Calculated properties

## Al2SeS (space group P3m1), (0001) biaxial strain, ε = +4.5%
r2SCAN+D3(BJ) results
conduction-band effective mass: 0.47 mₑ

## Ni3GeO5 (space group P4/nmm)
PBE+U results
V/N: 11.2 Å3/atom